{"formula": "gaseous Hf(CF3)(NMe2)3⁻", "case": "doublet, anion of: tris(dimethylamido)(trifluoromethyl)hafnium", "xc": "ωB97X-D3(BJ)", "remark": "the ion is at best metastable", "q_Hirshfeld(Hf) [e]": 0.48, "net Hirshfeld charge on the CF3 ligand [e]": -0.50, "lowest Hirshfeld charge on a single dimethylamido ligand [e]": -0.37, "maximum Hirshfeld charge among the dimethylamido ligands [e]": -0.29, "Hirshfeld spin on Hf": 0.76, "Hirshfeld spin population of the trifluoromethyl group": 0.07}